First-principles data

When Zr$_4$N$_5$ (zirconium nitride) [C2/m] is calculated with hybrid DFT (HSE06), the calculated band gap is 0.00 eV. When CsAcSe$_2$ (cesium actinium selenide) [P6$_3$/mmc] is calculated with SCAN+rVV10, the enthalpy of formation is -2.05 eV/atom. When TaWZr$_2$C$_4$ (tantalum tungsten zirconium carbide) [R-3m] (in the unit cell of VWZr$_2$C$_4$) is calculated with DFT (r2SCAN), the mean nearest-neighbor separation is 2.215 Å and the average Ta-site bond length (6 nearest neighbors) is 2.210 Å. We ran DFT (r2SCAN) on the Ba-Mg-Au compound BaMg$_2$Au$_2$ [I4/mmm] and found that its mean atomic volume is 25.2 A^3/atom. When C6H11NO5 [P1] (at 4 GPa) is calculated with DD-PBE0, the calculated band gap is 8.51 eV. We ran hybrid DFT (HSE06) on CsAg2TlSe2 [P-3m1] and found that its calculated band gap is 0.97 eV. When RePd12 [Im-3] is calculated with DFT (r2SCAN), the VRH Poisson's ratio is 0.360, the polycrystalline longitudinal sound velocity is 4.540 km/s, the S-wave velocity of the polycrystalline material is 2.124 km/s and the Debye temperature (elastic) is 285.9 K. We ran TM on ScTiRu$_6$B (scandium titanium ruthenium boride) [I-4m2] and found that its density of electronic states g(E) within roughly 0.4 eV on either side of the Fermi level is 1.200 states/eV per atom.